First-principles data

low-density a-InGaZnO4 (ρ = 4.75 g/cm³), O atom (bonded to 1 In and 3 Ga at 1.92 to 2.51 Å), quenched sample no. 1, free of defects by r²SCAN with semicore states (remark: such values missed their lab check; a learned potential made the glass) -> ¹⁷O NMR quadrupolar coupling parameter C_Q 3.50 MHz
amorphous InGaZnO_x (In/Ga/Zn molar ratio 1/4/1), O atom (bonded to 2 In and 1 Ga; 3.84 Å from the defect) at interstitial H (charge -1; as a hydroxyl; nearest metals Ga at 2.4 Å, Ga at 2.4 Å, Ga at 2.5 Å, In at 2.7 Å and In at 2.9 Å) by DFT-r2SCAN (remark: such values missed their lab check; a learned potential made the glass; metals trap two of the electrons, and in HSE06 such forms are almost never as stable as charge +1; includes a lasting rearrangement of the glass) -> ¹⁷O NMR quadrupolar coupling parameter C_Q 4.37 MHz, asymmetry parameter of the nuclear quadrupole interaction 0.65
a-In-Zn-O (cation ratio In:Zn = 1:3), O atom (neighbours Zn at 1.97 Å (which has 4 O), Zn at 2.00 Å (4 O), Zn at 2.05 Å (4 O), Zn at 2.16 Å (4 O); 1.97 Å from the defect) at an O vacancy (charge +2; the missing O was bonded to 2 In and 2 Zn; nearest metals Zn at 1.8 Å, Zn at 2.4 Å, In at 2.6 Å, Zn at 2.6 Å and In at 2.7 Å) by DFT-r2SCAN (remark: such values missed their lab check; a learned potential made the glass) -> ¹⁷O NMR quadrupolar coupling parameter C_Q -3.92 MHz, asymmetry parameter of the nuclear quadrupole interaction 0.45
amorphous InGaZnO_x (In/Ga/Zn molar ratio 3/1/2), O atom (bonded to 1 In, 1 Ga and 1 Zn; 3.65 Å from the defect) at interstitial H (charge -1; as a hydroxyl; nearest metals Zn at 2.3 Å, Ga at 2.4 Å, Zn at 2.7 Å, In at 2.8 Å and Ga at 2.8 Å) by HSE06 on r²SCAN geometries (remark: such values missed their lab check; a learned potential made the glass; it may ionize in a larger cell; metals trap two of the electrons, and in HSE06 such forms are almost never as stable as charge +1; includes a lasting rearrangement of the glass; the sign means little, as η is near 1) -> ¹⁷O NMR quadrupolar coupling parameter C_Q -3.63 MHz
a-In-Ga-O (cation ratio In:Ga = 1:5), O atom (bonded to 1 In and 2 Ga; to 2 In and 1 Ga without the defect; 3.92 Å from the defect) at an O vacancy holding one H (charge -1; as H on metal; the missing O was bonded to 3 Ga; nearest metals Ga at 2.1 Å, Ga at 2.2 Å, Ga at 2.3 Å, Ga at 3.1 Å and Ga at 3.7 Å) by DFT-r2SCAN (remark: such values missed their lab check; a learned potential made the glass; metals trap two of the electrons, and in HSE06 such forms are almost never as stable as charge +1; includes a lasting rearrangement of the glass) -> ¹⁷O NMR quadrupolar coupling parameter C_Q 5.40 MHz, asymmetry parameter of the nuclear quadrupole interaction 0.08
amorphous In-Ga-Zn oxide (In:Ga:Zn = 2:1:2), O atom (bonded to 2 In and 2 Zn at 2.00 to 2.23 Å), defect-free, quenched sample 4 by DFT-r2SCAN (remark: such values missed their lab check; a learned potential made the glass) -> ¹⁷O NMR quadrupolar coupling parameter C_Q 4.45 MHz, asymmetry parameter of the nuclear quadrupole interaction 0.29
amorphous InGaZnO_x (In/Ga/Zn molar ratio 3/2/1), O atom (bonded to 1 In, 1 Ga and 1 Zn; 3.23 Å from the defect) at interstitial H (charge +1; as a hydroxyl; nearest metals Ga at 2.4 Å, Zn at 2.5 Å, Ga at 3.1 Å, In at 3.2 Å and Zn at 3.7 Å) by HSE06 on r²SCAN geometries (remark: such values missed their lab check; a learned potential made the glass) -> ¹⁷O NMR quadrupolar coupling parameter C_Q -3.46 MHz
amorphous In-Zn oxide (In:Zn = 2:1), O atom (bonded to 2 In and 1 Zn; 3.46 Å from the defect) at interstitial H (charge -1; as a hydroxyl; nearest metals In at 2.3 Å, Zn at 2.3 Å, In at 2.4 Å, In at 2.5 Å and In at 2.9 Å) by DFT-r2SCAN (remark: such values missed their lab check; a learned potential made the glass; it may ionize in a larger cell; metals trap two of the electrons, and in HSE06 such forms are almost never as stable as charge +1; includes a lasting rearrangement of the glass) -> ¹⁷O NMR quadrupolar coupling parameter C_Q 2.63 MHz, asymmetry parameter of the nuclear quadrupole interaction 0.54
amorphous In-Ga-Zn oxide (In:Ga:Zn = 1:3:6), O atom (bonded to 1 In, 1 Ga and 1 Zn; 2.32 Å from the defect) at an O vacancy (charge +2; the missing O was bonded to 2 Ga and 1 Zn; nearest metals Ga at 1.8 Å, Zn at 2.0 Å, Ga at 2.7 Å, Zn at 3.0 Å and Zn at 3.5 Å) by DFT-r2SCAN (remark: such values missed their lab check; a learned potential made the glass; includes a lasting rearrangement of the glass) -> ¹⁷O NMR quadrupolar coupling parameter C_Q 4.88 MHz, asymmetry parameter of the nuclear quadrupole interaction 0.83
amorphous In-Ga-Zn oxide (In:Ga:Zn = 4:1:1), O atom (bonded to 3 In and 1 Ga at 1.85 to 2.35 Å), defect-free, quenched sample 3 by LAK on r²SCAN geometries (remark: such values missed their lab check; a learned potential made the glass) -> ¹⁷O NMR quadrupolar coupling parameter C_Q 3.29 MHz
a-In-Ga-O (cation ratio In:Ga = 3:1), O atom (neighbours Ga at 1.89 Å (which has 4 O), In at 2.12 Å (5 O), In at 2.35 Å (7 O), In at 2.48 Å (6 O); 2.51 Å from the defect) at interstitial H (charge -1; as H on metal; nearest metals In at 1.8 Å, In at 1.9 Å, Ga at 2.8 Å, Ga at 3.2 Å and In at 3.5 Å) by DFT-r2SCAN (remark: such values missed their lab check; a learned potential made the glass; usually not the lowest form at this charge) -> ¹⁷O NMR quadrupolar coupling parameter C_Q 2.94 MHz, asymmetry parameter of the nuclear quadrupole interaction 0.54
a-In-Ga-O (cation ratio In:Ga = 1:1), O atom (bonded to 1 In and 2 Ga; 3.78 Å from the defect) at interstitial H (charge +1; as a hydroxyl; nearest metals Ga at 2.4 Å, In at 2.6 Å, Ga at 2.9 Å, In at 3.0 Å and In at 3.2 Å) by LAK on r²SCAN geometries (remark: such values missed their lab check; a learned potential made the glass) -> ¹⁷O NMR quadrupolar coupling parameter C_Q 4.80 MHz
a-In-Zn-O (cation ratio In:Zn = 1:1), O atom (bonded to 2 In and 2 Zn; 3.70 Å from the defect) at interstitial H (charge +1; as a hydroxyl; nearest metals Zn at 2.4 Å, In at 2.5 Å, Zn at 2.6 Å, In at 2.7 Å and Zn at 2.7 Å) by DFT-r2SCAN (remark: such values missed their lab check; a learned potential made the glass; includes a lasting rearrangement of the glass) -> ¹⁷O NMR quadrupolar coupling parameter C_Q -1.60 MHz, asymmetry parameter of the nuclear quadrupole interaction 0.41
amorphous InGaZnO_x (In/Ga/Zn molar ratio 5/1/3), O atom (bonded to 2 In and 2 Zn; 3.87 Å from the defect) at interstitial H (charge -1; as H on metal; nearest metals In at 1.9 Å, In at 1.9 Å, In at 2.5 Å, In at 2.8 Å and Zn at 3.3 Å) by LAK on r²SCAN geometries (remark: such values missed their lab check; a learned potential made the glass; usually not the lowest form at this charge) -> ¹⁷O NMR quadrupolar coupling parameter C_Q 1.94 MHz
a-Ga-Zn-O (cation ratio Ga:Zn = 5:1), O atom (bonded to 2 Ga and 1 Zn; 3.90 Å from the defect) at an O vacancy (charge +2; the missing O was bonded to 3 Ga and 1 Zn; nearest metals Ga at 2.1 Å, Ga at 2.3 Å, Ga at 2.8 Å, Zn at 2.9 Å and Ga at 3.1 Å) by HSE06 on r²SCAN geometries (remark: such values missed their lab check; a learned potential made the glass; includes a lasting rearrangement of the glass) -> ¹⁷O NMR quadrupolar coupling parameter C_Q 5.27 MHz
amorphous InGaZnO_x (In/Ga/Zn molar ratio 1/1/2), O atom (bonded to 1 Ga and 3 Zn; 2.86 Å from the defect) at an O vacancy (charge 0; the missing O was bonded to 2 In and 2 Zn; nearest metals Zn at 1.7 Å, In at 2.2 Å, In at 2.6 Å, Zn at 3.0 Å and Ga at 3.1 Å) by HSE06 on r²SCAN geometries (remark: such values missed their lab check; a learned potential made the glass) -> ¹⁷O NMR quadrupolar coupling parameter C_Q 2.51 MHz